Simulation summary

monoclinic LuTaO4 (lutetium orthotantalate) (Pc) by PBEsol => shortest Ta nearest-neighbor distance 1.902 angstrom